DFT results

extra Zn atom in organosilicate glass (SiCOH), CH2 bridge fraction 25%, mean over cells' lowest sites
functional: r²SCAN
remark: not checked against measurements; the glass is a bond-switching model
ε(+2/0) − E_v: 1.35 eV

interstitial Y in amorphous Si3N4, mean over cells' lowest sites
functional: DD-PBE0 on r2SCAN geometries
remark: not checked against measurements; a learned potential made the glass; the guest binds to a flaw of the glass in some cells; an electronic state is unsure; charge or spin leaves the guest in some cells
ε(+1/0) − E_v: 3.26 eV

rhombohedral GeTe, Ti incorporated on the Ge sublattice
functional: HSE06
remark: spin-orbit coupling matters here, and is left out; less sure for a partly filled d or f shell; this method missed its lab check
ε(+1/0) − E_v: 0.20 eV
donor ionization energy (+1/0): 0.53 eV

α-Al2O3 [R-3c], F on O's site next to Mg on Al's site, in its lowest form at each charge
functional: r²SCAN
remark: the pair may not be bound; one charge would lose its carrier to a band; not checked against measurements
ε(0/-2) − E_v: 7.22 eV
pressure coefficient of ε(0/-2) − E_V: 21 meV/GPa
pressure coefficient of the depth of the (0/-2) charge transition level below the conduction band edge: 29 meV/GPa